Calculated properties

- La2YB10O19 (C2): r2SCAN plasma frequency 0.26 eV, rms Fermi velocity ⟨v_F²⟩^(1/2) 0.43 ×10⁵ m/s, ρλ 341 ×10⁻¹⁶ Ω m², minimum plasma frequency 0.08 eV, max. plasma freq. 0.39 eV, resistivity scaling figure of merit ρλ for the best axis 151 ×10⁻¹⁶ Ω m²